First-principles data

LiAg3O4 (P-1) / DFT-r2SCAN / shear modulus 15 GPa / Young's modulus 42 GPa
ZnRu<sub>5</sub>V<sub>4</sub> (No. 166) / DFT-r2SCAN / shear modulus 112 GPa / Young's modulus 292 GPa
Rh<sub>5</sub>Fe<sub>2</sub>Si (No. 123) / DFT-r2SCAN / shear modulus 75 GPa / Young's modulus 201 GPa
Sc<sub>6</sub>SbS<sub>5</sub> (No. 12) / DFT-r2SCAN / shear modulus 55 GPa / Young's modulus 139 GPa
TiP2 (Pnma) / DFT-r2SCAN / shear modulus 96 GPa / Young's modulus 234 GPa
delafossite PdCoO<sub>2</sub> (No. 166) / DFT-r2SCAN / shear modulus 97 GPa / Young's modulus 255 GPa
BiSc6Se5 (C2/m) / DFT-r2SCAN / shear modulus 44 GPa / Young's modulus 112 GPa
ZrAgRbS<sub>3</sub> (No. 63) / r2SCAN+rVV10 / shear modulus 27 GPa / Young's modulus 67 GPa
InPt<sub>2</sub>Te<sub>3</sub> (No. 164) / r2SCAN+rVV10 / shear modulus 29 GPa / Young's modulus 74 GPa
Pa5Zn (C2/m) / DFT-r2SCAN / shear modulus 48 GPa / Young's modulus 125 GPa
Bi<sub>2</sub>La<sub>4</sub>Te (No. 139) / DFT-PBEsol / shear modulus 28 GPa / Young's modulus 73 GPa
ScSbS<sub>3</sub> (No. 62) / DFT-r2SCAN / shear modulus 21 GPa / Young's modulus 51 GPa
ReCoBa<sub>2</sub>O<sub>6</sub> (No. 225) / r2SCAN+U / shear modulus 63 GPa / Young's modulus 165 GPa
AuCaSr<sub>3</sub> (No. 8) / DFT-r2SCAN / shear modulus 8 GPa / Young's modulus 21 GPa
PbS<sub>2</sub> (No. 166) / r2SCAN+rVV10 / shear modulus 16 GPa / Young's modulus 42 GPa
LiSn4Te7 (P-3m1) / r2SCAN+rVV10 / shear modulus 14 GPa / Young's modulus 37 GPa
SiSe (Pnma) / r2SCAN+rVV10 / shear modulus 21 GPa / Young's modulus 50 GPa
GaAg<sub>2</sub>Te<sub>3</sub> (No. 44) / r2SCAN+rVV10 / shear modulus 9 GPa / Young's modulus 24 GPa
Ti<sub>2</sub>Y<sub>2</sub>O<sub>7</sub> (No. 14) / DFT-r2SCAN / shear modulus 39 GPa / Young's modulus 104 GPa
Mn<sub>11</sub>Cu<sub>7</sub>O<sub>24</sub> (No. 1) / r2SCAN+U / shear modulus 58 GPa / Young's modulus 157 GPa
ZnPt<sub>4</sub>Sc<sub>3</sub> (No. 123) / DFT-r2SCAN / shear modulus 53 GPa / Young's modulus 143 GPa
OsK<sub>4</sub>O<sub>5</sub> (No. 5) / DFT-r2SCAN / shear modulus 16 GPa / Young's modulus 41 GPa
wurtzite LiBr (P63mc) / DFT-r2SCAN / shear modulus 7 GPa / Young's modulus 19 GPa [experiment: LiBr (NaCl structure, Fm-3m): shear modulus 15.02 GPa (polycrystal, 298 K, Voigt-Reuss-Hill average of single-crystal constants, from single-crystal elastic constants), Young's modulus 37.67 GPa (polycrystal, 298 K, Voigt-Reuss-Hill average of single-crystal constants, from single-crystal elastic constants)]
cubic perovskite SnBaO<sub>3</sub> / DFT-r2SCAN / shear modulus 103 GPa / Young's modulus 253 GPa [experiment: shear modulus 99.9 GPa (cubic, ceramic), Young's modulus 244 GPa (cubic, ceramic)]